First-principles data

1. amorphous ternary oxide containing indium and gallium in a mole ratio of 2 to 1, Ga atom (bonded to 4 O at 1.82 to 1.90 Å), pristine structure from quench run 1: LAK on r2SCAN geometries (remark: such values missed their lab check; a learned potential made the glass) C_Q(⁷¹Ga) 16.2 MHz